r2SCAN gives AsP3Sc2Ti6 [Amm2, no. 38] a P–neighbour distance averaged over the 9 closest atoms of 2.646 angstrom. r2SCAN gives Nb2Rh2AsP [P21/m] a P–neighbour distance averaged over the 9 closest atoms of 2.553 angstrom and an As–neighbour distance averaged over the 9 closest atoms of 2.617 angstrom. r2SCAN gives Zr2Nb2Fe4AsP3 [Pm] a P–neighbour distance averaged over the 9 closest atoms of 2.493 angstrom and an As–neighbour distance averaged over the 9 closest atoms of 2.548 angstrom. r2SCAN gives CCr4P3 [C2, no. 5] a P–neighbour distance averaged over the 9 closest atoms of 2.383 angstrom and a C–neighbour distance averaged over the 9 closest atoms of 2.348 angstrom.